Simulation summary

BEtCl2, 150 °C by B3LYP-D3(BJ) -> energy change for the reaction on oxide -0.64 eV
orthorhombic CsCdP3O9 (Pnma) by DFT-r2SCAN -> total magnetic moment per atom 0.00 μ_B/atom
delafossite AgScO2 (R-3m) by DD-r2SCANH with spin-orbit coupling -> Eg^dir − Eg (DD-r2SCANH) 0.67 eV
monoclinic HfSi2PoO8 (C2/m) by DFT-r2SCAN -> mass density 6.10 g/cm^3, formation energy with respect to competing phases 139 meV/atom, E_coh 6.00 eV/atom